Computed values

r2SCAN gives a Zn atom (bonded to 4 O; 3.06 Å from the defect) (the higher in coupling of 2 such) at an O vacancy holding one H (charge -1; as H on metal; the missing O was bonded to 2 Ga and 1 Zn; nearest metals Ga at 1.4 Å, Zn at 1.5 Å, Ga at 2.1 Å, Zn at 3.1 Å and Ga at 3.3 Å) in amorphous Ga-Zn oxide (Ga:Zn = 2:1) (remark: such values missed their lab check; a learned potential made the glass; metals trap two of the electrons, and in HSE06 such forms are almost never as stable as charge +1; the sign means little, as η is near 1) a ⁶⁷Zn quadrupolar coupling constant C_Q of 25.5 MHz and an asymmetry parameter η of the electric field gradient tensor of 0.92.
HSE06 on r2SCAN geometries predicts that a Zn atom (bonded to 4 O; 3.72 Å from the defect) at an O vacancy (charge 0; the missing O was bonded to 1 In, 1 Ga and 1 Zn; nearest metals In at 1.7 Å, Ga at 1.7 Å, Zn at 2.4 Å, Ga at 3.0 Å and Zn at 3.7 Å) in amorphous InGaZnO4 of low density (4.75 g/cm³) (remark: such values missed their lab check; a learned potential made the glass) has a ⁶⁷Zn quadrupolar coupling constant C_Q of 29.7 MHz.
LAK on r2SCAN geometries gives a Zn atom (bonded to 3 O; to 4 O without the defect; 2.25 Å from the defect) at an O vacancy holding one H (charge -1; as H on metal; the missing O was bonded to 3 In and 1 Zn; nearest metals In at 1.7 Å, Zn at 2.0 Å, Zn at 2.2 Å, Zn at 2.7 Å and Zn at 3.0 Å) in amorphous In-Zn oxide (In:Zn = 1:3) (remark: such values missed their lab check; a learned potential made the glass; it may ionize in a larger cell; metals trap two of the electrons, and in HSE06 such forms are almost never as stable as charge +1) a ⁶⁷Zn quadrupolar coupling constant C_Q of 47.0 MHz.
r2SCAN predicts that a Zn atom (bonded to 5 O; 3.61 Å from the defect) at interstitial H (charge +1; as a hydroxyl; nearest metals Zn at 2.4 Å, Zn at 2.5 Å, Zn at 2.7 Å, Ga at 3.1 Å and Ga at 3.1 Å) in amorphous oxide with a metal composition of In:Ga:Zn = 1:2:1 (remark: such values missed their lab check; a learned potential made the glass) has a ⁶⁷Zn quadrupolar coupling constant C_Q of 13.4 MHz and an asymmetry parameter η of the electric field gradient tensor of 0.20.
LAK on r2SCAN geometries predicts that a Zn atom (bonded to 5 O; to 4 O without the defect; 2.43 Å from the defect) at interstitial H (charge +1; as a hydroxyl; nearest metals Zn at 2.3 Å, Zn at 2.4 Å, Zn at 2.4 Å, Zn at 2.6 Å and Zn at 2.7 Å) in amorphous oxide with a metal composition of In:Ga:Zn = 1:1:4 (remark: such values missed their lab check; a learned potential made the glass; includes a lasting rearrangement of the glass) has a ⁶⁷Zn quadrupolar coupling constant C_Q of -12.8 MHz.
LAK on r2SCAN geometries gives a Zn atom (bonded to 4 O; 3.44 Å from the defect) at an O vacancy holding one H (charge +1; as H on metal; the missing O was bonded to 4 Zn; nearest metals Zn at 2.0 Å, Zn at 2.1 Å, Zn at 2.2 Å, Zn at 2.6 Å and Zn at 3.6 Å) in amorphous In-Zn-O with In:Zn = 1:5 (remark: such values missed their lab check; a learned potential made the glass; includes a lasting rearrangement of the glass) a ⁶⁷Zn quadrupolar coupling constant C_Q of 48.7 MHz.
LAK on r2SCAN geometries predicts that a Zn atom (bonded to 4 O at 1.88 to 2.17 Å) in amorphous Ga-Zn-O with Ga:Zn = 1:5 (pristine structure from quench run 1) (remark: such values missed their lab check; a learned potential made the glass) has a ⁶⁷Zn quadrupolar coupling constant C_Q of 27.8 MHz.
HSE06 on r2SCAN geometries gives a Zn atom (bonded to 5 O; to 4 O without the defect; 2.58 Å from the defect) at interstitial H (charge -1; as a hydroxyl; nearest metals Zn at 2.3 Å, Ga at 2.5 Å, Zn at 2.6 Å, In at 2.8 Å and Zn at 2.9 Å) in amorphous In-Ga-Zn oxide (In:Ga:Zn = 4:2:3) (remark: such values missed their lab check; a learned potential made the glass; it may ionize in a larger cell; metals trap two of the electrons, and in HSE06 such forms are almost never as stable as charge +1; includes a lasting rearrangement of the glass) a ⁶⁷Zn quadrupolar coupling constant C_Q of 9.3 MHz.
HSE06 on r2SCAN geometries predicts that a Zn atom (bonded to 4 O; 3.37 Å from the defect) at interstitial H (charge -1; as a hydroxyl; nearest metals Zn at 2.4 Å, In at 2.6 Å, In at 2.8 Å, In at 2.9 Å and In at 3.1 Å) in amorphous oxide with a metal composition of In:Ga:Zn = 5:1:6 (remark: such values missed their lab check; a learned potential made the glass; metals trap two of the electrons, and in HSE06 such forms are almost never as stable as charge +1; includes a lasting rearrangement of the glass) has a ⁶⁷Zn quadrupolar coupling constant C_Q of 22.1 MHz.
HSE06 on r2SCAN geometries gives a Zn atom (bonded to 4 O; to 5 O without the defect; 2.24 Å from the defect) at an O vacancy (charge 0; the missing O was bonded to 1 Ga and 3 Zn; nearest metals Ga at 1.4 Å, Zn at 1.7 Å, Zn at 2.0 Å, Zn at 2.2 Å and In at 2.9 Å) in amorphous oxide with a metal composition of In:Ga:Zn = 1:1:2 (remark: such values missed their lab check; a learned potential made the glass) a ⁶⁷Zn quadrupolar coupling constant C_Q of -17.3 MHz.
HSE06 on r2SCAN geometries gives a Zn atom (bonded to 4 O; 3.98 Å from the defect) at an O vacancy (charge +2; the missing O was bonded to 1 In and 3 Zn; nearest metals Zn at 2.0 Å, Zn at 2.2 Å, Zn at 2.5 Å, In at 2.6 Å and Zn at 3.4 Å) in amorphous In-Zn-O with In:Zn = 1:1 (remark: such values missed their lab check; a learned potential made the glass) a ⁶⁷Zn quadrupolar coupling constant C_Q of 42.8 MHz.
LAK on r2SCAN geometries gives a Zn atom (bonded to 4 O at 1.94 to 2.06 Å) in amorphous oxide with a metal composition of In:Ga:Zn = 3:1:2 (pristine structure from quench run 3) (remark: such values missed their lab check; a learned potential made the glass) a ⁶⁷Zn quadrupolar coupling constant C_Q of 33.5 MHz.
r2SCAN gives a Zn atom (bonded to 4 O and 1 H; to 4 O without the defect; 1.69 Å from the defect) at an O vacancy holding two H (charge 0; as two H on metals; the missing O was bonded to 2 In, 1 Ga and 1 Zn; nearest metals Zn at 1.9 Å, In at 2.2 Å, Ga at 2.3 Å, In at 2.6 Å and Zn at 3.1 Å) in amorphous oxide with a metal composition of In:Ga:Zn = 2:1:2 (remark: such values missed their lab check; a learned potential made the glass; includes a lasting rearrangement of the glass) a ⁶⁷Zn quadrupolar coupling constant C_Q of 9.8 MHz and an asymmetry parameter η of the electric field gradient tensor of 0.69.
HSE06 on r2SCAN geometries gives a Zn atom (bonded to 4 O; to 5 O without the defect; 2.29 Å from the defect) at an O vacancy holding two H (charge 0; as two H on metals; the missing O was bonded to 2 In and 2 Zn; nearest metals In at 2.1 Å, Zn at 2.2 Å, Zn at 2.3 Å, In at 2.3 Å and Zn at 3.3 Å) in amorphous In-Zn-O with In:Zn = 2:1 (remark: such values missed their lab check; a learned potential made the glass) a ⁶⁷Zn quadrupolar coupling constant C_Q of 25.6 MHz.
HSE06 on r2SCAN geometries predicts that a Zn atom (bonded to 4 O at 1.91 to 2.00 Å) in amorphous Ga-Zn-O with Ga:Zn = 1:1 (pristine structure from quench run 1) (remark: such values missed their lab check; a learned potential made the glass) has a ⁶⁷Zn quadrupolar coupling constant C_Q of 6.4 MHz.
HSE06 on r2SCAN geometries gives a Zn atom (neighbours O at 2.01, 2.01 and 2.15 Å; H at 1.68 Å; nearest metal Ga at 3.06 Å; 1.68 Å from the defect) at interstitial H (charge -1; as H on metal; nearest metals Zn at 1.7 Å, Ga at 1.7 Å, Zn at 3.1 Å, Ga at 3.2 Å and Zn at 3.2 Å) in amorphous Ga-Zn-O with Ga:Zn = 5:1 (remark: such values missed their lab check; a learned potential made the glass; usually not the lowest form at this charge; includes a lasting rearrangement of the glass) a ⁶⁷Zn quadrupolar coupling constant C_Q of -19.0 MHz and an asymmetry parameter η of the electric field gradient tensor of 0.88.